| Formula | Symmetry | Method | Formation energy per atom [eV atom⁻¹] |
|---|---|---|---|
| B4PSb3 | Amm2 | PBE | 0.29 |
| LaNiIn2 | Cmmm, #65 | revPBE | -0.36 |
| Pb3HfNb2O9 | Cmmm, #65 | r2SCAN | -2.41 |
| InGaPBi | Cm | PBEsol | -0.05 |
| PdSe | Fm-3m | PET-OMAD-S (machine-learned potential) | -0.27 |
| VW | Pm-3m, #221 | PET-OMat-S (machine-learned potential) | -0.07 |
| Cs2AgLaCl6 | Fm-3m | PBE | -1.92 |
| KScZn2F8 | Cm, #8 | PET-MAD-S 1.6 (machine-learned potential) | -3.16 |
| Cr8Co4P11As | Pm, #6 | PBE | -0.52 |
| Fe6MnPt | P4/mmm, #123 | PET-OMat-S (machine-learned potential) | 0.01 |
| TiWCo3Al3 | R-3m | PBEsol | -0.20 |
| NaAl2NbO6 | P4mm, #99 | SevenNet-l3i5 (machine-learned potential) | -2.30 |
| SbNbS4 | P3m1, #156 | PBE+D3(BJ) | -0.62 |
| Mn3SnO8 | P6_3mc, #186 | PBE+U | -1.84 |
| In3GaNSb3 | Pmm2 | PET-OMAD-S (machine-learned potential) | 0.11 |
| Ti2HfVSi8 | C222, #21 | rev-vdW-DF2 | -0.50 |